| crystal | case | functional | remark | result |
|---|---|---|---|---|
| the aqueous oxidation of the Si-Si bond of SiH3-SiH3 (a cluster model of silicon) by H2SO5 | 3 further explicit waters, etchant at 1 mol/L, its parts already together, one-step oxidation | DLPNO-CCSD(T)/CBS//B3LYP-D4 plus ωB97M-V/SMD solvation | this method missed its lab check; the change with temperature is unreliable | log10 of the pseudo-first-order Eyring rate constant per bond in s⁻¹ at 80 °C and 1 mol/L preassociated etchant -6.7; log10 of the pseudo-first-order Eyring rate constant per bond in s⁻¹ at 130 °C and 1 mol/L preassociated etchant -5.2 |
| the aqueous cleavage of the Ge-Ge bond of Ge(GeH3)F2-GeH3 (a cluster model of germanium) by F⁻ | 3 further explicit waters, etchant at 1 mol/L, associative path | r²SCAN-D4/SMD//B3LYP-D4 | this method missed its lab check; the change with temperature is unreliable; B3LYP-D4 and ωB97M-V disagree, so the saddle may be misplaced; ωB97M-V's barriers for Ge and SiGe are far above those from measured etch rates | log10 of the pseudo-first-order Eyring rate constant per bond in s⁻¹ at 80 °C and 1 mol/L etchant -6.1 |
| Si-N cleavage reaction in the SiN_x wet etch by aqueous HCl (model cluster Si(NHSiH3)2F-NHSiH3) | 1 M pre-complexed etchant, +3 explicit H2O, associative route | LC-ωPBE-D3(BJ)/SMD//B3LYP-D4 | this method missed its lab check; the change with temperature is unreliable; ωB97M-V's Si-N barriers are far below those from measured etch rates | log10 of the pseudo-first-order Eyring rate constant per bond in s⁻¹ at 80 °C and 1 mol/L preassociated etchant -0.5 |
| Ge–Ge scission by F⁻ in aqueous media (germanium modeled as the GeH2F–GeH3 cluster) | extra explicit H2O: 3, etchant: 1 mol/L, pathway: direct, no adduct | LC-ωPBE-D3(BJ)/SMD//B3LYP-D4 | this method missed its lab check; the change with temperature is unreliable; ωB97M-V's barriers for Ge and SiGe are far above those from measured etch rates | log10 of the pseudo-first-order Eyring rate constant per bond in s⁻¹ at 80 °C and 1 mol/L etchant -10.1 |